Computed values

trigonal TmCu3I6 in #162 by r²SCANh → density 5.48 g/cm³
rhombohedral Mg5Ta3N8 in #166 by DFT-r2SCAN → density 7.78 g/cm³, energy above competing phases 36 meV/atom, cohesive energy 5.72 eV/atom, states at Fermi level 0.16 per eV per atom
tetragonal Ti10SiSb5 in #97 by DFT-r2SCAN → density 6.45 g/cm³, energy above competing phases 22 meV/atom, cohesive energy 4.62 eV/atom, states at Fermi level 0.92 per eV per atom
hexagonal ZrPtGe in #187 by DFT-r2SCAN → density 9.83 g/cm³, energy above competing phases 428 meV/atom, cohesive energy 5.77 eV/atom, states at Fermi level 0.50 per eV per atom
rhombohedral VF3 in #167 by r²SCAN+U → density 3.57 g/cm³, energy above competing phases -127 meV/atom; vs measured: density 3.363 g/cm³ (292 K)
rhombohedral Ag15CuTa15NbO48 in #146 by r²SCANh → density 9.10 g/cm³
CaPd3S4 in Pm-3n by DFT-r2SCAN → density 5.48 g/cm³, energy above competing phases 31 meV/atom, cohesive energy 4.21 eV/atom, states at Fermi level 0.04 per eV per atom
triclinic Mg5Ta4O15 in #1 by DFT-r2SCAN → density 6.86 g/cm³, energy above competing phases 41 meV/atom, cohesive energy 6.53 eV/atom